DFT results

formula; symmetry; case; functional; remark; E_f [eV]
Sc2S; P63mc; V_Sc^{×} (site 2 of 2), Sc-rich environment, 24 atoms per supercell; vdW-DF3-opt1; doubtful: it includes the strain energy of another functional's geometry; 2.33
BiCuAuIn; P3m1; V_Au^{×}, pure-element reservoirs, 36-atom supercell; GGA-PBEsol; -; 0.88
Nb2PdSe6; C2/m; Nb_i^{×}, pure-element reservoirs, 27-atom supercell; DFT-LDA; doubtful: it includes the strain energy of another functional's geometry; -0.07
Pt3CaP; C2/m; V_Pt^{×} (9-fold site), pure-element reservoirs, 30-atom supercell; r2SCAN meta-GGA; -; 0.90
NaGeCl3; R3c; neutral Ge vacancy, 30-atom cell, from the pure elements; GGA-PBEsol; -; 1.04
ordered PbS0.625Se0.375; P-1; Se_Pb^{×} (site 4 of 4), pure-element reservoirs, 32-atom supercell; HSE06 hybrid DFT; doubtful: it includes the strain energy of another functional's geometry; 2.43
V2Ta3C5; R-3m; v_Ta^{×} (site 1 of 2), pure-element reservoirs, 40-atom supercell; GGA-PBEsol; -; 4.51
NiMgF5; C2/c; Mg_i^{×}, pure-element reservoirs, 28-atom supercell; r²SCAN+rVV10; "not the ground state; doubtful: it includes the strain energy of another functional's geometry"; -7.99
FeTaB4; P6/mmm; V_B^{×}, pure-element reservoirs, 24-atom supercell; r2SCAN meta-GGA; doubtful: it includes the strain energy of another functional's geometry; 0.37
TaMo4S10; Cm; neutral S vacancy (site 7 of 10), 30-atom cell, from the pure elements; HSE06+D3(BJ); doubtful: it includes the strain energy of another functional's geometry; 3.71
Y6Te3Se2; C2/m; V_Se^{×}, pure-element reservoirs, 33-atom supercell; r²SCAN+rVV10; -; 4.71
Pd5Nb4; I4/mmm; V_Nb^{×}, Nb-rich environment, 27 atoms per supercell; GGA-PBEsol; -; 2.26
Sn3PbSe4; Cmmm; V_Pb^{×}, pure-element reservoirs, 32-atom supercell; r2SCAN meta-GGA; -; 1.35
SnHfO4; Cmmm; H_i^{×}, pure-element reservoirs, 48-atom supercell; MACE-MPA-0+D3(BJ) (machine-learned potential); -; -0.44
HfWTi2O8; Cmmm; neutral Ti vacancy, 24-atom cell, from the pure elements; GGA-PBEsol; -; 4.54
NbCrCN; R3m; Cr_Nb^{×}, pure-element reservoirs, 28-atom supercell; r2SCAN meta-GGA; -; 1.36
AlPtMo6; P-4m2; V_Pt^{×}, pure-element reservoirs, 32-atom supercell; r2SCAN meta-GGA; -; 3.53
AlIn5As3Sb3; P3m1; In_Sb^{×} (site 2 of 3), pure-element reservoirs, 36-atom supercell; r2SCAN meta-GGA; -; 1.47
Mo5WN6; R32; V_W^{×}, pure-element reservoirs, 48-atom supercell; r²SCAN+SOC; -; -1.63
TaSe4; C2/c; Ar_i^{×}, Se-rich environment, 30 atoms per supercell; r²SCAN+SOC; doubtful: it includes the strain energy of another functional's geometry; 1.98
MgSb4Te7; P-3m1; V_Mg^{×}, pure-element reservoirs, 48-atom supercell; HSE06+D3(BJ); doubtful: it includes the strain energy of another functional's geometry; 2.85
Al4NiPt4Ru3; Cm; V_Al^{×} (next to 3 Al, 4 Pt and 3 Ru), pure-element reservoirs, 36-atom supercell; AM05; doubtful: it includes the strain energy of another functional's geometry; 1.33
MgCd2SeTe2; Cm; neutral Se vacancy (next to 2 Cd and 2 Mg), 36-atom cell, from the pure elements; r2SCAN meta-GGA; -; 3.65
Ru2IrSi3; P4/mmm; neutral Ir vacancy, 24-atom cell, from the pure elements; optB88-vdW; doubtful: it includes the strain energy of another functional's geometry; -0.20